DFT results

- ZrOsIrGa (F-43m): DFT (r2SCAN) magnetic moment 0.0 μ_B/atom
- VMgAgF6 (No. 74): DFT-PBE magnetic moment 0.2 μ_B/atom
- MgB2O4 (C2): PBE0 magnetic moment 0.0 μ_B/atom
- Ga2Zn3PbO8 (No. 12): DFT (r2SCAN) magnetic moment 0.0 μ_B/atom
- RbPoF5 (No. 46): DFT (r2SCAN) magnetic moment 0.0 μ_B/atom
- GaInCuO4 (No. 10): DFT (r2SCAN) magnetic moment 0.0 μ_B/atom
- RbLaSe2 (R-3m): r2SCAN+rVV10 magnetic moment 0.0 μ_B/atom
- CoMn2Ge2 (No. 12): DFT (r2SCAN) magnetic moment 1.5 μ_B/atom
- AlCrBaP2 (No. 131): DFT (r2SCAN) magnetic moment 0.0 μ_B/atom
- CuLuPbSe3 (No. 63): hybrid DFT (HSE06) magnetic moment 0.0 μ_B/atom
- sodium tetrahydridogallate (No. 82): DFT (r2SCAN) magnetic moment 0.0 μ_B/atom
- Ta2RuFeO8 (No. 44): r2SCAN+U magnetic moment 0.0 μ_B/atom
- Fe3MnW2 (No. 194): DFT (r2SCAN) magnetic moment 0.4 μ_B/atom
- VMnCuO6 (No. 143): DFT (r2SCAN) magnetic moment 0.1 μ_B/atom
- IrScBa2O6 (No. 225): DFT-PBE magnetic moment 0.2 μ_B/atom
- Ru2AcSi2 (No. 139): DFT (r2SCAN) magnetic moment 0.0 μ_B/atom